Computed values

At the r2SCAN+rVV10 level, the reaction Si-O + HF → Si-F + H-O of one molecule with one Si-O bond in porous carbon-doped oxide (SiCOH) with a methyl-to-silicon ratio of 2:3 (Si27C18O45H54 supercell) (for a single site chosen for its low-energy product, bond length 1.63 Å, the Si under attack bound to 3 O and 1 C and the departing O to 2 Si at 138° to that bond) (remark: this method missed its lab check on reaction energies; the glass is a bond-switching model) shows a reaction free energy (25 °C, 1 bar of each gas) of -0.17 eV, a reaction free energy (400 °C, 1 bar of each gas) of 0.38 eV and a reaction free energy (900 °C, 1 bar of each gas) of 1.08 eV.
At the HSE06-D3(BJ)//r2SCAN+rVV10 level, the ligand transfer F* + SiCl4 → Cl* + SiFCl3, which hands Cl to a top Zn atom (originally bonded to 5 F) on ZnF2(110) slab (1.65 nm² slab cell) (remark: not checked against measurements) shows a ΔE_ads before reaction (negative if bound) of -0.76 eV, a reaction energy from the separated reactants to the separated products of -0.73 eV, a reaction energy from the separated reactants to the adsorbed products, before desorption of -0.96 eV and a product desorption energy of 0.23 eV.
At the HSE06 hybrid DFT level, selenium-site phosphorus (P_Se) in monoclinic As2Se3 (occupying 4e with 2 As neighbours at an average 2.41 Å) (remark: a further charge may be stable; not checked against measurements) shows a max. stable charge state q of 1 e and a lowest stable charge state q of -1 e.
According to B3LYP-D4/C-PCM with no outer waters, [Fe(C6H5O)(H2O)5]2+ in water (octahedral, sextet, ligand bound by 1 phenolic O; ligand, in any protonation state: phenolate) (remark: a ligand is largely a radical, so the oxidation state is only formal) has a bond length from Fe to the ligand's phenolic O of 1.876 Å, a r_min(Fe–O_water) of 2.123 Å and a largest Fe–Ow bond distance of 2.131 Å.
According to r2SCAN meta-GGA, scandium-site zirconium (Zr_Sc) in bixbyite Sc2O3 (most stable geometry for each charge state) (remark: not checked against measurements) has a minimum principal component of the elastic dipole tensor, charge state +1, Fermi level at the valence band maximum (positive for expansion) of 2.0 eV, an intermediate principal value of the elastic dipole tensor (positive = expansive) for charge state +1, Fermi level at the VBM of 2.3 eV and an elastic dipole tensor, max. principal value (q = +1, EF at VBM, > 0 for expansion) of 2.5 eV.
According to LDA on r2SCAN+rVV10 geometries, a free-standing (-111) slab of monoclinic (P21/c) Hf0.5Zr0.5O2 with 8 cation layers (Hf planes alternating with Zr planes, H2O coverage: 4 per 44 Å² cell on each face) (remark: not checked against measurements) has an excess energy over the bulk monoclinic (P21/c) polymorph and free H2O molecules at 0 K of -143.1 meV per cation.
According to r2SCAN+rVV10, substitutional sulfur (S_Te) in trigonal Te in P3121, trigonal has a Bader charge on S for defect charge state q = 0 of -0.56 e.
At the PBEsol ΔSCF on HSE06+D3(BJ) geometries level, an O atom (bonded to 2 Si at 1.63 to 1.64 Å with an angle of 118°; 1.8 Å into the amorphous SiO2 from the interface) in a stack of amorphous SiO2 on monolayer MoS2 (remark: atoms' shifts narrowly missed their lab check; one small model of the interface) shows a ΔBE(O 1s) vs. the amorphous SiO2 interior mean of -0.30 eV, an initial-state O 1s core-level shift with respect to the average line position inside the a-SiO2 of -0.03 eV and a final-state part of the O 1s CLS (vs. a-SiO2 interior mean) of -0.27 eV.
At the rev-vdW-DF2 with HSE06 band edges level, Cd on Zr's site in monoclinic ZrO2 in P21/c (with the pure elements as reservoirs) (remark: not checked against measurements) shows a formation energy for EF in the middle of the band gap of 7.97 eV and an energetically most favorable charge state, Fermi level halfway between VBM and CBM of -2 e.
At the PBE0-D3(BJ)//ωB97X-D3(BJ) level, the exit-channel complex of the gas-phase NbF5 + AlH3 → NbHF4 + AlH2F ligand exchange (2S+1 = 1) (remark: not checked against measurements) shows an enthalpy at 298 K with respect to the infinitely separated reactants of -142.5 kJ mol⁻¹.
According to ωB97M-V//PBE0-D3(BJ), the gas-phase reaction AlMeCl2(NCMe) → AlMeCl2 + MeCN (NCMe: acetonitrile) (remark: this method missed its lab check) has a DH_298 (bond dissociation enthalpy) of 96.2 kJ mol⁻¹, a Gibbs free energy change of the reaction at 298 K and 1 bar of 56 kJ mol⁻¹, a Gibbs free energy change of the reaction at 500 K and 1 bar of 28 kJ mol⁻¹ and a Gibbs free energy change of the reaction at 700 K and 1 bar of -1 kJ mol⁻¹.
According to r2SCAN+rVV10, an interstitial zinc atom (Zn_i) in 2H-WSe2 has a Bader charge on Zn for defect charge state q = +2 of 0.91 e, a Bader charge on Zn for defect charge state q = +1 of 0.75 e and a Bader charge on Zn for defect charge state q = 0 of 0.57 e.